At the HSE06 hybrid DFT level, a pair made of an O-site vacancy and a Si substitutional on Hf in monoclinic hafnia (in its lowest form at each charge) (remark: its two charges lie on unlike sites or axes; not checked against measurements) shows a transition level ε(2+/0) measured from the VBM of 4.01 eV, a pressure coefficient of the energy separation from the VBM up to the (+2/0) level of 12 meV/GPa and a pressure coefficient of EC − ε(+2/0) of -12 meV/GPa. At the r2SCAN+rVV10 level, an isolated W adatom on a freestanding 2H-phase WS2 monolayer biaxially stretched by 2% (remark: the same atoms are lower as another defect; such values missed their lab check) shows a transition level ε(+/0) measured from the VBM of 0.20 eV, a transition level ε(+/0) measured down from the CBM of 1.28 eV, a vacuum-aligned ε(+1/0) of -5.62 eV, a transition level ε(0/-) measured from the VBM of 1.55 eV, a transition level ε(0/-) measured down from the CBM of -0.08 eV and a vacuum-aligned ε(0/-1) of -4.27 eV. At the rev-vdW-DF2 level, a single Sc atom adsorbed on a suspended h-BN monolayer (remark: the electrons may not be bound; such values missed their lab check) shows a transition level ε(0/-) measured from the VBM of 4.40 eV and a vacuum-aligned ε(0/-1) of -1.57 eV. At the r2SCAN with HSE06 band edges level, a B substitutional on O in alpha-gallium(III) oxide (remark: the host's gap may be too narrow) shows a transition level ε(-/2-) measured from the VBM of 4.32 eV and a transition level ε(-/2-) measured down from the CBM of 0.32 eV. According to r2SCAN+rVV10, Se on Hf's site in free-standing monolayer 1T-HfSe2 (remark: such values missed their lab check) has a transition level ε(0/2-) measured from the VBM of 1.21 eV, a transition level ε(0/2-) measured down from the CBM of -0.26 eV and a vacuum-aligned ε(0/-2) of -4.69 eV. According to DD-RSH-CAM, a Fe substitutional on Si in α-silicon nitride (on the 6c site with 4 N neighbours at a mean 1.74 Å) (remark: not converged with the cell's size; less sure for a partly filled d or f shell; a charge may not be stable; the carriers may be the host's own; this method missed its lab check) has a transition level ε(2+/+) measured from the VBM of 0.33 eV and a transition level ε(2+/+) measured down from the CBM of 6.92 eV. At the r2SCAN with HSE06 band edges level, a Cr substitutional on Zn in ZnInGaO4 (indium gallium zinc oxide) in R3m, #160 (remark: less sure for a partly filled d or f shell; an unsure finite-size correction; the host's gap may be too narrow; this method missed its lab check) shows a transition level ε(3+/2+) measured from the VBM of 0.61 eV and a transition level ε(3+/2+) measured down from the CBM of 2.42 eV. At the rev-vdW-DF2 level, a single tin atom adsorbed on a suspended GaS monolayer (remark: such values missed their lab check) shows a transition level ε(2+/+) measured from the VBM of 0.05 eV, a transition level ε(2+/+) measured down from the CBM of 2.38 eV, a vacuum-aligned ε(+2/+1) of -6.40 eV, a transition level ε(+/0) measured from the VBM of 1.46 eV, a transition level ε(+/0) measured down from the CBM of 0.96 eV and a vacuum-aligned ε(+1/0) of -4.98 eV.